Calculated properties

We ran r2SCAN-D4//ωB97X-D3(BJ) on the gas-phase dissociative electron attachment e⁻ + AlMe2(OEt) → AlMe(OEt) + CH3⁻ (remark: not checked against measurements) and found that its 0 K thermochemical threshold energy is 3.37 eV.

We ran ωB97M-V//ωB97X-D3(BJ) on the gas-phase dissociative ionization e⁻ + Te(OMe)2 → Te(OMe)⁺ + OCH3 + 2 e⁻ (remark: not checked against measurements) and found that its 0 K thermochemical threshold energy is 10.64 eV.

We ran CCSD(T)//ωB97X-D3(BJ) on the gas-phase dissociative ionization e⁻ + GaH3(NHMe2) → GaH3 + HNMe2⁺ + 2 e⁻ (remark: not checked against measurements) and found that its 0 K thermochemical threshold energy is 9.40 eV.

We ran B2GP-PLYP-D3(BJ)//ωB97X-D3(BJ) on the reaction MoFCl3(g) + e⁻ → MoCl3⁻(g) + F(g) (remark: not checked against measurements) and found that its 0 K thermochemical threshold energy is 2.26 eV.

We ran CCSD(T)//ωB97X-D3(BJ) on gas-phase negative ion formation via e⁻ + TaF4Cl → TaF3Cl + F⁻ (remark: not checked against measurements) and found that its 0 K thermochemical threshold energy is 2.56 eV.

We ran PBE0-D3(BJ)//ωB97X-D3(BJ) on the gas-phase dissociative ionization e⁻ + NiPr → CH3CHN + CH3⁺ + 2 e⁻ (parent molecule: isopropylnitrene) (remark: not checked against measurements) and found that its 0 K thermochemical threshold energy is 10.93 eV.

We ran ωB97M-V//ωB97X-D3(BJ) on gas-phase negative ion formation via e⁻ + RuCl2Br2 → RuCl2Br + Br⁻ (remark: not checked against measurements) and found that its 0 K thermochemical threshold energy is -1.43 eV.

When dissociative attachment of a free electron to an isolated SbO molecule producing Sb and O⁻ is calculated with CCSD(T)//ωB97X-D3(BJ) (remark: not checked against measurements), the 0 K thermochemical threshold energy is 2.76 eV.

When the IrO(OH)⁺ + O + 2e⁻ channel in electron ionization of gaseous IrO2(OH) is calculated with ωB97M-V//ωB97X-D3(BJ) (remark: not checked against measurements), the 0 K thermochemical threshold energy is 13.95 eV.

We ran PBE0-D3(BJ)//ωB97X-D3(BJ) on the gas-phase ion-pair formation e⁻ + GaMe(Me-amd) → GaMe⁺ + Me-amd⁻ + e⁻ (Me-amd: N,N'-dimethylacetamidinato) (remark: not checked against measurements) and found that its 0 K thermochemical threshold energy is 8.43 eV.

We ran r2SCAN-D4//ωB97X-D3(BJ) on the gas-phase ion-pair formation e⁻ + Al(NMe2)2 → Al(NMe2)⁺ + NMe2⁻ + e⁻ (remark: not checked against measurements) and found that its 0 K thermochemical threshold energy is 9.37 eV.

We ran r2SCAN-D4//ωB97X-D3(BJ) on the reaction SO2F2(g) + e⁻ → SO2F⁻(g) + F(g) (remark: not checked against measurements) and found that its 0 K thermochemical threshold energy is 0.78 eV.

When the electron-induced fragmentation of gas-phase SeO into O⁺, a neutral selenium atom and 2 outgoing electrons is calculated with r2SCAN-D4//ωB97X-D3(BJ) (remark: not checked against measurements), the 0 K thermochemical threshold energy is 18.35 eV.

We ran CCSD(T)//ωB97X-D3(BJ) on the AsO2⁺ + F + 2e⁻ channel in electron ionization of gaseous AsO2F (remark: not checked against measurements) and found that its 0 K thermochemical threshold energy is 14.62 eV.

When the gas-phase ion-pair formation e⁻ + SiI(NMe2)3 → SiI(NMe2)2⁺ + NMe2⁻ + e⁻ is calculated with PBE0-D3(BJ)//ωB97X-D3(BJ) (remark: not checked against measurements), the 0 K thermochemical threshold energy is 9.31 eV.

When the gas-phase dissociative ionization e⁻ + c-C4H6F2 → C4H6F (SMILES F[C]1CCC1) + F⁺ + 2 e⁻ (parent molecule: 1,1-difluorocyclobutane) is calculated with B2GP-PLYP-D3(BJ)//ωB97X-D3(BJ) (remark: this method's mean absolute error is over its lab check's limit), the 0 K thermochemical threshold energy is 22.51 eV.

When the Ti(NH2)3⁺ + Cl + 2e⁻ channel in electron ionization of gaseous TiCl(NH2)3 is calculated with ωB97M-V//ωB97X-D3(BJ) (remark: not checked against measurements), the 0 K thermochemical threshold energy is 10.87 eV.

When the gas-phase dissociative electron attachment e⁻ + BBr3(NCMe) → BBr2(NCMe)⁻ + Br (NCMe: acetonitrile) is calculated with PBE0-D3(BJ)//ωB97X-D3(BJ) (remark: not checked against measurements), the 0 K thermochemical threshold energy is 1.22 eV.

When the gas-phase dissociative electron attachment e⁻ + GeMe3(CH2Ph) → GeMe3⁻ + CH2Ph is calculated with PBE0-D3(BJ)//ωB97X-D3(BJ) (remark: not checked against measurements), the 0 K thermochemical threshold energy is 1.77 eV.

When the WHCl4⁺ + H + 2e⁻ channel in electron ionization of gaseous WH2Cl4 is calculated with PBE0-D3(BJ)//ωB97X-D3(BJ) (remark: not checked against measurements), the 0 K thermochemical threshold energy is 10.02 eV.

We ran B2GP-PLYP-D3(BJ)//ωB97X-D3(BJ) on the electron-induced heterolytic cleavage SiClI2 → SiI2⁺ + Cl⁻ in the gas phase (remark: not checked against measurements) and found that its 0 K thermochemical threshold energy is 8.03 eV.

We ran ωB97M-V//ωB97X-D3(BJ) on the gas-phase dissociative ionization e⁻ + LiCp → Li + Cp⁺ + 2 e⁻ (remark: not checked against measurements) and found that its 0 K thermochemical threshold energy is 12.02 eV.

When the gas-phase electron-impact dissociative ionization VO(NH2)3 + e⁻ → NH2⁺ + VO(NH2)2 + 2e⁻ is calculated with B2GP-PLYP-D3(BJ)//ωB97X-D3(BJ) (remark: not checked against measurements), the 0 K thermochemical threshold energy is 14.54 eV.

When gas-phase negative ion formation via e⁻ + C2H5 → CH3CH + H⁻ (parent molecule: ethyl radical) is calculated with B2GP-PLYP-D3(BJ)//ωB97X-D3(BJ) (remark: not checked against measurements; a ground state's spin is unsure), the 0 K thermochemical threshold energy is 4.03 eV.